| Formula | Space group | Theory | Energy relative to the wurtzite structure [meV/atom] |
|---|---|---|---|
| GaN (gallium mononitride) | #136 | LDA | 66.15 |